DFT results

hybrid DFT (HSE06) predicts that Ce₂Co₂Si₅Ge (space group Amm2) has a DOS near E_F (about ±0.4 eV) of 0.443 states/eV per atom and a CeCoGe₃–CeCoSi₃ mixing energy (I4mm endmembers as reference) of 1.416 meV/atom.
DFT (r2SCAN) gives InAl₃P₂Sb₂ (space group Cm) (-1% biaxial strain in the (001) plane) a theoretical min. direct gap of 1.390 eV.